BaLi$_4$La in F$\bar{4}$3m by DFT (PBEsol) → formation energy per atom 0.11 eV/atom
Ag$_2$PdSn in P4/nmm by r2SCAN meta-GGA (remark: doubtful: it includes the strain energy of another functional's geometry) → formation energy per atom -0.17 eV/atom
Sr$_2$PbTiO$_6$ in P4/mmm by r2SCAN meta-GGA (remark: doubtful: it includes the strain energy of another functional's geometry) → formation energy per atom -2.64 eV/atom
Ni3Ag3Sn2 in Pm by DFT (PBE) → formation energy per atom 0.01 eV/atom
CdSnS2 in P4mm by DFT-LDA (remark: doubtful: it includes the strain energy of another functional's geometry) → formation energy per atom -0.31 eV/atom
PtPd3Ge2Si2 in Pm by DFT (PBEsol) → formation energy per atom -0.58 eV/atom
MgZnTe$_2$ in P3m1 by PBE+D3(BJ) → formation energy per atom -0.57 eV/atom
Ge$_2$BiAsTe$_5$ in P3m1 by DFT-LDA (remark: doubtful: it includes the strain energy of another functional's geometry) → formation energy per atom -0.08 eV/atom
Mn$_2$Cu$_7$P$_3$ in P$\bar{3}$c1 by DFT (PBE) → formation energy per atom -0.02 eV/atom
AgSbZr$_2$O$_6$ in P4/mmm by SevenNet-0 (machine-learned potential) → formation energy per atom -2.04 eV/atom
CsNaHI in P4mm by WC → formation energy per atom -0.98 eV/atom
InSbTe3 in C2/m by PBE+D3(BJ) → formation energy per atom -0.12 eV/atom